The recoil ejection of F from the surface of Si(110) with one Si-H bond per outermost atom, of which 4.8 per nm² are converted to Si-F (outward normal impulse on the fluorine atom, bound to 1 surface silicon atom and recessed 0.01 Å from the highest atom, 1.25 nm² simulation cell at 0 K) was studied in r²SCAN, where its d(F–Si) for the bond to the surface before the kick equals 1.62 Å and its initial Bader charge of the F recoil atom equals -0.86 e.